First-principles data

PBEsol+DMFT predicts that the (110) surface of MgSc2Mn in P4/mmm (8.9 Å film) has a calculated band gap of 0.0 eV.
vdW-DF3-opt1 predicts that perovskite strontium hafnium sulfide in Pnma has a calculated band gap of 1.4 eV.
HISS+SOC gives orthorhombic hafnium niobium nitride HfNbN$_{2}$ in Pbcm a calculated band gap of 0.0 eV.
PBEsol+D3(BJ) gives the (11$\bar{2}$0) surface of rhombohedral potassium metathioborate (KBS$_{2}$) in R$\bar{3}$c (7.8 Å thick film) a calculated band gap of 2.7 eV.
DFT (PBEsol) predicts that the (1 0 0) surface of tetragonal Sc$_{4}$FeRh$_{3}$ intermetallic in I4/mmm (11.2 Å thick film) has a calculated band gap of 0.0 eV.
r2SCAN meta-GGA predicts that the (1 0 0) surface of tetragonal ScMn$_{2}$Al$_{5}$ intermetallic in I4/mmm (3.9 Å thick film) has a calculated band gap of 0.0 eV.
HSE06 hybrid DFT predicts that the (1 1 0) surface of orthorhombic vanadium gold sulfide V$_{2}$AuS$_{4}$ in Imm2 (12.3 Å thick film) has a calculated band gap of 0.6 eV.
DFT (PBEsol) gives NbPd3 in P63/mmc a calculated band gap of 0.0 eV.